Simulation summary

Cu2YLa (space group Fm-3m), (110) surface, film thickness 9.9 Å
functional: HSE06
WF: 2.9 eV

actinium oxybromide (space group P4/nmm), neutral Br vacancy defect (Vac_Br), 24-atom simulation cell
functional: LDA
calculated largest Eg near the Fermi energy: 3.154 eV
calculated E_LUMO − E_HOMO: 0.034 eV